First-principles data

the aqueous [Cr(C10H12N2O8)]⁻ ion (distorted octahedral, quartet, ligand bound by 2 amine N and 4 carboxyl O; ligand, in any protonation state: ethylenediaminetetraacetate) was studied in B3LYP-D4/C-PCM with no outer waters, where its ZPE correction equals 631.2 kJ/mol and its coordination number of Cr equals 6.